First-principles data

According to optB88-vdW//rev-vdW-DF2, SiH2I2 adsorbed on Co/Si-terminated CoSi(100) precovered with 8.5 Cl per nm² (1.17 nm² cell) (remark: a rough estimate, and no saddle) has an energy to press the molecule through the layer, relative to the gas of 1.03 eV.

At the PBE0-D3(BJ)/SMD//B3LYP-D4 level, NH2OH + SiH2(OH)(GeH3) → SiH2(OH)(ONH2) + GeH4 (in water) (pure water as a continuum only, non-dissociated solutes at 1 mol/L) (remark: checked against only a few measurements) shows a Gibbs energy of reaction at 25 °C of -73.3 kJ/mol.

At the one-shot HSE06 on r²SCAN+rVV10 orbitals and geometries level, a free-standing (100) film of 8 cation layers cut from anatase (I41/amd) TiO2 (2×1 cell, with 4 NH3 taken up on each face per 72 Å² cell) (remark: not checked against measurements; sensitive to the arrangement of H) shows a change in ionisation energy from the bare film (from the bulk band edge, mean of both faces) of -2.53 eV.

At the rev-vdW-DF2//r²SCAN+rVV10 level, the etch step HBr(g) → Br (on 1 Zr) + H (on 1 O), with the surface's Zr-F and Zr-F formed, and O-Zr and Zr-F parted (HBr splitting its H-Br bond, starting over Zr and O) on fluorinated monoclinic ZrO2(-111), with 18.0 F per nm² (1.33 nm² cell) (remark: not checked against measurements; a higher saddle may lie on the way; a lower path may exist; the saddle covers only a later part of the step; the saddle covers only part of the step; the surface is metastable, as it has a lower form) shows a reverse barrier of 0.04 eV.

At the DD-PBE0 on r²SCAN+rVV10 geometries level, defective SrTiO3 in the perovskite structure with 1 O vacancy and 2 Ti-site Er per 8 f.u. (stress-free P1 structure, lowest-energy arrangement identified) (remark: not checked against measurements; 4f levels left out) shows a theoretical band gap of 4.81 eV.

At the DFT-PBEsol level, the Bi-Si pair (Bi_Ge–Si_Ge) in α-germanium (at the measured lattice, charge +1, C3v symmetry, local vibrational mode: the highest of 2, 2-fold degenerate) shows a harmonic wavenumber (64-site cell, one k-point) of 390 cm-1.

According to transition-state theory on HSE06-D3(BJ)//r²SCAN+rVV10 with a ωB97M-V cluster correction, the reaction I* + H* → HI(g) (recombinative desorption) at the two atoms of one dimer (Ge-I and Sn-H) on otherwise Cl-terminated Ge(001)-(2×1) (2.56 nm² surface cell) (remark: r2SCAN+rVV10 missed its lab check on barriers; the products lie above the transition state) has a log10 of the rate constant of crossing the barrier in s⁻¹ (300 °C) of 0.0, a log10 of the rate constant of crossing the barrier in s⁻¹ (400 °C) of 1.9 and a log10 of the rate constant of crossing the barrier in s⁻¹ (500 °C) of 3.3.

According to DFT (r2SCAN), a free-standing [2-1-10] NW (diameter 0.85 nm) of Al-Ir compound Al3Ir (P6_3/mmc) (modeled as a periodic Al12Ir4 cell of 16 atoms) (remark: partly reconstructed from the ideal cut) has a density of states at the Fermi level of 0.355 states/(eV atom).

At the PBEsol ΔSCF on HSE06+D3(BJ) geometries level, an S atom (bonded to 3 W at 2.38 to 2.39 Å; 3.0 Å from the defect's centre; 1.6 Å into the monolayer WS2 from the interface) at an O dangling bond (backed by two Hf) with Cl in place of the O (charge 0; 1.0 Å into the amorphous HfO2 from the interface) in a stack of a-HfO2 on monolayer WS2 (remark: atoms' shifts narrowly missed their lab check; one small model of the interface) shows a core-level S 2p binding-energy shift (relative to the same atom without the defect) of -0.11 eV, an initial-state part of the S 2p shift (relative to the same atom without the defect) of -0.12 eV and a final-state (screening) part of the S 2p shift (relative to the same atom without the defect) of 0.01 eV.

At the HSE06 ΔSCF on r²SCAN+rVV10 geometries level, a surface Si atom (bonded to 2 Si, and to F and N of the adsorbate; 3.0 Å below the adsorbate-free surface's top heavy atom) beside reacted NF3 (split into N (on Si) and 3 × F (on Si)) on NH2/H-terminated Si(100)-(2×1) (one of each per dimer, all NH2 on the same side of the dimer row) (adsorbed at a surface density of 0.85 × 10¹⁴ per cm²) (remark: other products may be lower) shows a core-level Si 2p3/2 binding energy (from the vacuum level of the adsorbate-free surface, calibrated to one measured line) of 105.11 eV and a core-level Si 2p3/2 binding-energy shift (relative to the substrate's own line) of 1.75 eV.

At the LAK on r²SCAN geometries level, a Zn atom (neighbours O at 1.89, 1.98, 2.01 and 2.18 Å; nearest metal Zn at 2.92 Å; 4.2 Å from the defect) at an O vacancy holding one H (charge 0; as H on metal; the missing O was bonded to 2 Ga and 1 Zn; nearest metals Ga at 1.8 Å, Ga at 1.8 Å, Zn at 2.2 Å, Ga at 3.0 Å and Zn at 3.1 Å) in amorphous Ga-Zn mixed oxide with a molar Ga-to-Zn ratio of 2:1 (remark: not checked against measurements; a learned potential made the glass; the isotropic part lacks core polarization; this form is never the stable one in HSE06) shows an isotropic ⁶⁷Zn hyperfine coupling of 15.3 MHz, a principal ⁶⁷Zn hyperfine value (smallest in size) of 14.3 MHz, a principal ⁶⁷Zn hyperfine value (middle in size) of 15.6 MHz and a principal ⁶⁷Zn hyperfine value (largest in size) of 16.0 MHz.

According to ωB97X-D3(BJ), the gas-phase protolysis Ru(CH3)Cp(CO)2 + CH3OH → Ru(CH3O)(CH3)(CO)2 + CpH has a Ru-O distance (new bond in the first product) of 1.88 Å, a Ru-O Mayer bond order (new bond in the first product) of 0.66, a Hirshfeld charge on the Ru in the first product of 0.44 e, a H-C distance (new bond in the second product) of 1.11 Å and a H-C Mayer bond order (new bond in the second product) of 0.92.

At the rev-vdW-DF2 level, the reaction MoCp2Cl2* → MoCp2Cl* + Cl* on Mo(110) (remark: it probably has a faster way to split; further bonds break past the saddle) shows a Mo-Cl distance in the transition state (breaking bond) of 3.16 Å, a magnitude of the transition state's imaginary frequency (rigid slab) of 99 cm-1, a net Bader charge on the adsorbate in the transition state of -1.77 e and a zero-point correction to the forward barrier of -0.01 eV.

According to LAK on r²SCAN geometries, an O atom (bonded to 2 In and 2 Zn at 1.97 to 2.28 Å) in amorphous In-Ga-Zn-O (In:Ga:Zn = 2:1:3) (pristine structure from quench run 6) (remark: such values missed their lab check; a learned potential made the glass) has a quadrupole coupling C_Q of ¹⁷O of 2.48 MHz.

At the PBEsol ΔSCF on r²SCAN+rVV10 geometries level, a C atom (bonded to H, 2 C and Ru; one of 10 alike) of intact adsorbed RuCp2 on bare β-Si3N4(10-10) (coverage 0.76 per nm²) (remark: its lab check passed, but had no case like this) shows a core-level C 1s binding energy (from the vacuum level of the adsorbate-free surface, calibrated to one measured line) of 291.60 eV.

According to G0W0@ωB97X-D3(BJ)//ωB97X-D3(BJ), gaseous InH2Br (name: bromodihydridoindium) has a binding energy of occupied level 1 (counted from the highest, with levels of like energy grouped) of 10.2 eV.

According to harmonic transition-state theory on optB88-vdW//rev-vdW-DF2, the reaction N(CH3)2* → CH3NCH2* + H* on Al-terminated Al3Ti(110) precovered with 11.4 C per nm² (1.4 nm² cell) (remark: the same calculation in rev-vdW-DF2 missed its lab check on clean surfaces' barriers; the surface itself rearranges; the barrier may be too high, as the path starts above the reactants' lowest state; may include a further rebuilding of the surface) has a log10 of the backward rate constant in s⁻¹ (300 °C, per site at unit coverages) of 6.1.

At the r²SCAN with semicore states level, a Ga atom (bonded to 5 O at 1.87 to 2.04 Å) (the lower in coupling of 2 such) in amorphous Ga-Zn mixed oxide with a molar Ga-to-Zn ratio of 5:1 (pristine structure from quench run 7) (remark: such values missed their lab check; a learned potential made the glass) shows a quadrupole coupling C_Q of ⁷¹Ga of -20.0 MHz.

According to HSE06 on r²SCAN geometries, an O atom (bonded to 1 Ga and 3 Zn; 3.71 Å from the defect) at interstitial H (charge +1; as a hydroxyl; nearest metals Ga at 2.3 Å, Zn at 2.4 Å, Zn at 2.4 Å, Ga at 2.7 Å and Zn at 2.7 Å) in amorphous In-Ga-Zn-O (In:Ga:Zn = 1:3:2) (remark: such values missed their lab check; a learned potential made the glass) has a quadrupole coupling C_Q of ¹⁷O of 2.87 MHz.

According to r²SCAN+rVV10, a free-standing (001) slab of antipolar orthorhombic (Pbca) HfO2 with 6 cation layers (hkl for a 10.0 × 5.2 × 5.0 Å cell, adsorbate-free, 2 Hf → Y substitution + 1 O vacancy per 52 Å² cell, Y in cation layer 1 from the surface) (remark: not checked against measurements) has a mean change on doping in the bond vectors of cation layer 1 (counted from the face near the dopants) of 0.40 Å, a mean change on doping in the bond vectors of cation layer 2 (counted from the face near the dopants) of 0.10 Å, a mean change on doping in the bond vectors of cation layer 3 (counted from the face near the dopants) of 0.03 Å, a mean change on doping in the bond vectors of cation layer 4 (counted from the face near the dopants) of 0.01 Å, a mean change on doping in the bond vectors of cation layer 5 (counted from the face near the dopants) of 0.00 Å and a mean change on doping in the bond vectors of cation layer 6 (counted from the face near the dopants) of 0.00 Å.

At the rev-vdW-DF2 level, gaseous Al(C5Me5)2H (from the crystal with space group Pbca, 8 formula units per primitive cell) shows a dipole moment of 1.46 D and a mean Al-C bond length of 2.272 Å.

According to r²SCAN ΔSCF on r²SCAN+rVV10 geometries, an O atom (in C3H9O4Si; bonded to 2 O) of the adsorbed product of the step O-SiHMe(OEt)* + O3 → O-SiMe(OEt)(OOOH)* (earlier: SiHMe(OEt)2 binds at O-H and loses OEt as EtOH) on α-cristobalite SiO2(101) slab with single (Q3) silanols at a coverage of 4.9 nm⁻² (adsorbed at a surface density of 0.61 × 10¹⁴ per cm²) (remark: not checked against measurements; the product may have lower forms; less sure, as electrons probably drifted into a level that the hole pulls down) has a core-level O 1s binding-energy shift (relative to O bonded to 2 O in gaseous O3) of -6.20 eV and a final-state (screening) part of the O 1s shift (relative to O bonded to 2 O in gaseous O3) of -2.02 eV.

According to DFT (r2SCAN), the La-vacancy pair (La_Zr–V_O) in hafnium zirconate (HfZrO4) (Pc) (polar orthorhombic phase, Hf and Zr in alternate (001) planes, charge -3, on the O site with 2 Zr at 2.04 to 2.16 Å and 1 Hf at 2.13 Å, atom: Zr with 6 O at 2.11 to 2.35 Å, 2.1 Å from the defect) (remark: the vacancy's electrons may be shared out unevenly) has a Bader charge of Zr (ground state) of 1.87 e and a change in the Bader charge of Zr (from the perfect crystal) of -0.80 e.

At the DD-r²SCAN level, Al on Si's site next to Cl on C's site in 4H-SiC (P63mc) (in its lowest form at each charge) (remark: not checked against measurements) shows a lowest principal value of the elastic dipole (positive if it expands the crystal) (charge +1, Fermi level at the valence band top) of 12.8 eV, a middle principal value of the elastic dipole (positive if it expands the crystal) (charge +1, Fermi level at the valence band top) of 22.6 eV and a highest principal value of the elastic dipole (positive if it expands the crystal) (charge +1, Fermi level at the valence band top) of 25.0 eV.

At the optB88-vdW//rev-vdW-DF2 level, CH3CH2CH2CH3 adsorbed on Al/Ru-terminated RuAl(110) (remark: the same calculation in rev-vdW-DF2 missed its lab check on binding energies) shows a harmonic free energy of adsorption at 10 Pa (200 °C) of 0.41 eV, a harmonic free energy of adsorption at 10 Pa (300 °C) of 0.64 eV and a harmonic free energy of adsorption at 10 Pa (400 °C) of 0.87 eV.

At the r²SCAN ΔSCF level, an In atom (neighbours O at 2.01, 2.07, 2.13, 2.15 and 2.30 Å; nearest metal Ga at 3.03 Å; 2.38 Å from the defect) at an O vacancy (charge +2; the missing O was bonded to 3 In and 1 Ga; nearest metals In at 2.4 Å, In at 2.5 Å, Ga at 2.7 Å, In at 2.7 Å and Ga at 3.2 Å) in amorphous In-Ga mixed oxide with a molar In-to-Ga ratio of 1:1 (remark: not checked against measurements; a learned potential made the glass; the structure isn't a minimum in HSE06; without the cell's charged background, about 0.2 eV higher per unit of positive charge) shows a core-level In 3d binding-energy shift (relative to its element's mean in the defect-free film) of 0.19 eV.

According to r²SCAN+rVV10, CO adsorbed on the clean NiO(100) surface (non-dissociative adsorption, θ = 0.73 nm⁻²) (remark: not checked against measurements; no Hubbard U) has an adsorption energy (negative if bound) of -0.87 eV.

According to ωB97M-V/SMD//B3LYP-D4, the first intermediate in the aqueous cleavage of the Si-C bond of SiF3-CH2OH (a cluster model of a low-k film, as made or after a plasma) by F⁻ (3 further explicit waters, etchant at 1 mol/L, associative path; at this point: adduct) has a Si-C Wiberg bond order (bond to the leaving group) of 0.75, an intrinsic atomic orbital charge on the central Si of 1.94 e and an intrinsic atomic orbital charge on the leaving C of -0.49 e.

At the ωB97M-V/SMD//B3LYP-D4 with no outer waters level, the aqueous conversion of [Fe(C5H11NO2S)(OH)(H2O)4]²⁺ (octahedral, sextet, ligand bound by 1 carboxyl O, protonated at amine N) to [Fe(C5H11NO2S)(OH)(H2O)3]²⁺ (octahedral, sextet, ligand bound by 1 carboxyl O and 1 thioether S, protonated at amine N) (balanced by liquid water; ligand, in any protonation state: L-methioninate) (remark: not checked against measurements) shows a standard Gibbs energy change at 25 °C of -1.2 kJ/mol.

According to rev-vdW-DF2, MoBr4 on the Si-terminated (110) surface of Mo5Si3 (remark: this method missed its lab check; some starts fell apart, so it may be short-lived) has an adsorption energy (negative if bound) of -3.17 eV and a formation energy (against Mo(s), HBr(g) and H2(g)) of -4.00 eV.

According to r²SCAN molecular dynamics, the recoil ejection of AlF from the surface of initially adsorbate-free Al(100) slab with F added at an areal density of 0.8 nm⁻² (3.124 eV outward recoil normal to the surface applied to all of AlF including shared ligands, one trajectory, 8 Al-Al and 1 F-Al bonds to the surface, Al 1.16 Å below the highest atom, A = 1.27 nm², T = 0 K) has a kinetic energy of the AlF along the normal (at 161.05 fs) of 0.28 eV.

According to DFT (r2SCAN), Ba-doped antipolar orthorhombic Pbca Hf0.5Zr0.5O2 with 3.12% Ba on the cation sites and 1.56% charge-compensating O vacancies on the O sites (epitaxially strained to the (001) plane of the polar phase at 0% biaxial strain, in its own lowest-energy orientation, single Zr16Hf15BaO63 SQS) (remark: not checked against measurements) has a shortest edge of the pseudocubic cell of 5.054 Å, a middle edge of the pseudocubic cell of 5.103 Å and a longest edge of the pseudocubic cell of 5.288 Å.